Simulation summary

We ran r2SCAN on Pb$_{2}$ZrTiN$_{4}$ (P4mm, no. 99) and found that its computed smallest direct gap is 0.878 eV.
When Cs$_{4}$KCuO$_{2}$S (P4/mmm, no. 123) is calculated with DD-r²SCANH, the computed band gap is 3.32 eV.
We ran PBEsol on Fe$_{2}$CoPd (Cmmm, no. 65) (+1.5% biaxial strain in the (001) plane, other dimensions held) and found that its mean distance to the nearest neighbour is 2.452 Å, its shortest distance from Pd to its first shell of neighbours is 2.624 Å and its longest distance from Pd to its first shell of neighbours is 3.212 Å.
We ran B3LYP on Hf$_{2}$Sn$_{3}$S$_{4}$Se$_{6}$ (P3m1, no. 156) and found that its computed smallest direct gap is 2.164 eV.
We ran r2SCAN on Ba$_{4}$Co$_{4}$SiGe$_{3}$ (I4mm, no. 107) (+0.5% biaxial strain in the (001) plane) and found that its lattice constant a is 5.678 Å, its lattice constant c is 20.18 Å, its density is 5.263 g/cm³, its mean distance to the nearest neighbour is 2.625 Å, its shortest distance from Ge to its first shell of neighbours is 2.333 Å and its longest distance from Ge to its first shell of neighbours is 2.334 Å.
When Sr$_{2}$Ni$_{3}$ZnGa$_{4}$ (P$\bar{4}$m2, no. 115) is calculated with HSE06 (remark: doubtful: it relaxed to a cell whose proportions differ from the given one's by over 8%), the energy of formation is -0.35 eV per atom.
We ran SevenNet-l3i5 (machine-learned potential) on Nb$_{2}$WCo$_{5}$Ni$_{4}$ (Pmm2, no. 25) and found that its volume is 12.2 Å³ per atom.
We ran r2SCAN on MnCoP (P$\bar{6}$2m, no. 189) (on the lattice of MnRhP) and found that its net moment is 1.54 μB per atom. In the lab, unstrained MnCoP (Pnma) shows a saturation moment per atom of 1 μB (approximate).